- NH adsorbed on Al-terminated NiAl(100): rev-vdW-DF2 closest N(ads)–Al(surf) contact 1.92 Å, N-H bond length of the adsorbed species 1.03 Å